Calculations on Pt2Co3Mn3 (space group P-4m2) with PBE yield a volume of 13.0 Å^3/atom.
With LDA, we obtain for MgMnSeTe (space group Pmm2) (remark: not the ground state) a harmonic average of the effective mass of holes over crystal directions of 0.364 m_0 and a largest local spin magnetic moment μ_spin of 4.383 μB.
With MACE-MPA-0 (machine-learned potential), we obtain for ZrHfLaKO6 (space group F-43m) a ΔHf of -3.28 eV atom⁻¹.
Calculations on Bi3AlO6 (space group R3) (-3% biaxial strain in the (0001) plane) with PET-OMAD-S+D3(BJ) (machine-learned potential) yield a strain-induced change in total energy of 17.76 meV atom⁻¹ and an average of the two in-plane principal stresses (tension taken as positive) of -6.546 GPa.